DFT results

crystal & system & theory & remark & Cl-H distance at the transition state (a bond that the reaction forms) [Å] & Ge-H distance at the transition state (a bond that the reaction breaks) [Å] & Ge-Cl distance at the transition state (a bond that the reaction breaks) [Å] & lower bound on the transition state's imaginary frequency [cm-1] \\
\hline
otherwise clean Ge(001)-2×1 in which one Ga atom replaces the first atom's dimer partner & reaction Cl* + H* → HCl(g) (recombinative desorption) at neighbouring atoms of two dimers in one row (Ge-Cl and Ge-H), 2.56 nm² cell & r²SCAN+rVV10 & the saddle may be that of another motion & 1.30 & 2.72 & 3.69 & 44 \\